{"formula": "α-cristobalite SiO₂(101) slab terminated by 2.4 Me3SiO and 2.4 OH groups per nm² of surface", "case": "surface O atom (bonded to H and Si, and to Hf of the adsorbate; 3.4 Å below the adsorbate-free surface's top heavy atom) beside intact adsorbed HfCl4, coverage 0.61 per nm²", "xc": "r2SCAN ΔSCF on r2SCAN+rVV10 geometries", "remark": "its lab check passed, but had no case like this; one of several forms of this termination", "O 1s binding energy (referenced to the vacuum level of the adsorbate-free surface, calibrated to one measured line) [eV]": 538.90, "ΔEB(O 1s) relative to the substrate line [eV]": 1.64, "initial-state O 1s chemical shift referenced to the substrate signal [eV]": 1.72, "relaxation contribution to the O 1s chemical shift with respect to the substrate peak [eV]": -0.08}